Calculated properties

| Compound | Symmetry | System | Theory | Remark | Solution energy (without zero-point energy) [eV] | Solution energy (with zero-point energy from r2SCAN) [eV] |
|---|---|---|---|---|---|---|
| Ta2AlC | P63/mmc | F trapped at a vacancy of Ta, F next to 3 Al and 1 Ta, including the vacancy's formation, F taken from HF with release of H2, removed Ta referred to the pure element | r²SCAN+rVV10 on rescaled r²SCAN geometries | not checked against measurements | 2.89 | 2.83 |